## Bi2Te2Se (space group R-3m), 2D sheet, 1 ML
LDA results
cleaving energy: 0.3 J m⁻²